First-principles data

With optB88-vdW//r2SCAN+rVV10, we obtain for C6H6 adsorbed on amorphous SiO2 with 4.1 OH/nm² (1.45 nm² supercell) (remark: not checked against measurements; one patch of a glass that a learned potential made; the slab has a lower form) a molecular adsorption energy (negative if bound) of -0.84 eV.
With HSE06-D3(BJ)//r2SCAN+rVV10, we obtain for tricarbonyl(2,3-dimethylbutadiene)ruthenium adsorbed on amorphous Si3N4 with 4.3 NH2 and 4.3 NH per nm² (1.16 nm² cell) (remark: not checked against measurements; one patch of a glass that a learned potential made; the slab has a lower form) a molecular adsorption energy (negative if bound) of -0.88 eV.
Calculations on MoCl5 adsorbed on dimerized Si(100)-(2×1) surface saturated with one H atom per dimer atom (1.18 nm² supercell) with rev-vdW-DF2//r2SCAN+rVV10 (remark: not checked against measurements) yield a molecular adsorption energy (negative if bound) of -0.72 eV.
Calculations on isopropoxodimethylaluminium adsorbed on a full inhibitor layer of acetic acid (bound by AcOH → C2H3O2* + ½ H2; 7.4 per nm²), less one molecule per cell, on clean W(110) surface (1.48 nm² supercell) with optB88-vdW//r2SCAN+rVV10 (remark: not checked against measurements; a better pose may have been missed; the adsorbed precursor has a lower state, perhaps behind a barrier) yield a molecular adsorption energy (negative if bound) of -0.57 eV.
Calculations on H2 adsorbed on a full inhibitor layer of ethanol (bound by EtOH + OH* → C2H5O* + H2O; 5.9 per nm²) on amorphous HfO2 with 6.7 OH per nm² (1.19 nm² cell) with HSE06-D3(BJ)//r2SCAN+rVV10 (remark: r2SCAN+rVV10 missed its lab check on layers' densities and losses; one patch of a glass that a learned potential made; the reference surface relaxed to a lower form) yield a molecular adsorption energy (negative if bound) of -0.14 eV.
Calculations on Mo(CO)6 adsorbed on a full inhibitor layer of ethanol (bound by EtOH → C2H5O* + ½ H2; 5.9 per nm²) on bare Mo(110) (1.54 nm² cell) with optB88-vdW//r2SCAN+rVV10 (remark: not checked against measurements) yield a molecular adsorption energy (negative if bound) of -0.57 eV.
Calculations on trihydrido(trimethylamine)aluminium adsorbed on clean Ru(0001) surface (1.01 nm² supercell) with optB88-vdW//r2SCAN+rVV10 (remark: not checked against measurements) yield a molecular adsorption energy (negative if bound) of -3.89 eV.
Calculations on (cyclopentadienyl)tris(dimethylamido)hafnium adsorbed on a full inhibitor layer of benzotriazole (bound by benzotriazole → C6H4N3* + ½ H2; 4.7 per nm²), less one molecule per cell, on clean Cu(111) surface (1.48 nm² supercell) with r2SCAN+rVV10 (remark: not checked against measurements) yield a molecular adsorption energy (negative if bound) of -0.83 eV.